Computed values

W5N6 [P63/mcm], temperature: 300, grain: 20 / Boltzmann equation in r2SCAN / r2SCAN Boltzmann-equation mean phonon linewidth relative to frequency at room temperature 0.79 % / coherence fraction κ_C/(κ_P + κ_C) at room temperature from r2SCAN BTE calculations 3.32 %
Si₂BP [No. 160], temperature: 300, grain: 20 / Boltzmann equation in r2SCAN / r2SCAN Boltzmann-equation mean phonon linewidth relative to frequency at room temperature 0.47 % / coherence fraction κ_C/(κ_P + κ_C) at room temperature from r2SCAN BTE calculations 0.12 %
Na₃BS₃ [No. 15] / Boltzmann equation in r2SCAN / r2SCAN Boltzmann-equation mean phonon linewidth relative to frequency at room temperature 22.72 %
SnIn₂Se₄ [No. 12] / Boltzmann equation in r2SCAN+rVV10 / r2SCAN Boltzmann-equation mean phonon linewidth relative to frequency at room temperature 10.05 %
TlSeS2 [P1] / Boltzmann equation in r2SCAN+rVV10 / r2SCAN Boltzmann-equation mean phonon linewidth relative to frequency at room temperature 15.30 %
TiSc₂O₅ [No. 62] / Boltzmann equation in r2SCAN / r2SCAN Boltzmann-equation mean phonon linewidth relative to frequency at room temperature 15.41 %
V₃LiO₈ [No. 11] / Boltzmann equation in r2SCAN+rVV10 / r2SCAN Boltzmann-equation mean phonon linewidth relative to frequency at room temperature 32.00 %
In2Se [P-3m1] / Boltzmann equation in r2SCAN+rVV10 / r2SCAN Boltzmann-equation mean phonon linewidth relative to frequency at room temperature 6.00 %